- Zn2SO4 [P2/c], +1.5% biaxial strain parallel to (001), zero out-of-plane strain: PBE+D3(BJ) m_h* (harmonic average over directions) 0.682 m_0, energy relative to the unstrained structure 2.032 meV/atom, ⟨σ_∥⟩ (tension positive) 1.896 GPa
- ordered Mg0.4Zn0.6O [Imm2], uniaxial [100] strain of -4.5%, laterally clamped: GGA-PBEsol (remark: doubtful) m_h* (harmonic average over directions) 0.825 m_0
- beta-K2CO3 [C2/c], +1.5% uniaxial strain along [010]: PBE+D3 (remark: doubtful) m_h* (harmonic average over directions) 4.500 m_0
- CdInS2Br [C2/m]: r2SCAN+D3(BJ) (remark: doubtful) m_h* (harmonic average over directions) 0.928 m_0
- Tl2MgZnH6 [Fm-3m]: GGA-PBEsol (remark: doubtful) m_h* (harmonic average over directions) 0.485 m_0
- MgGeP2 [Pna21]: GGA-PBEsol m_h* (harmonic average over directions) 0.341 m_0
- GaAl2N2P [P2_1], uniaxial [100] strain of +3%, laterally clamped: PBEsol+D3 m_h* (harmonic average over directions) 0.449 m_0
- InAl5As6 [P3m1]: AM05 m_h* (harmonic average over directions) 0.253 m_0
- ScInAlN3 [Cm]: r2SCAN+rVV10 (remark: doubtful) m_h* (harmonic average over directions) 0.658 m_0
- MgSn5O6 [P4mm]: DFT-LDA m_h* (harmonic average over directions) 1.389 m_0
- Ga4Al2P3Sb3 [P-4m2], uniaxial strain ε = -2.4% along [110]: GLLB-SC m_h* (harmonic average over directions) 0.144 m_0
- thallous chloride [Cmcm], -0.5% isotropic strain within the (100) plane: GGA-PBEsol m_h* (harmonic average over directions) 0.453 m_0, energy relative to the unstrained structure 0.184 meV/atom, ⟨σ_∥⟩ (tension positive) -0.158 GPa [experiment: unstrained TlCl (CsCl structure, Pm-3m): hole mass = 0.98 m_e (along perpendicular, polaron mass, X point)]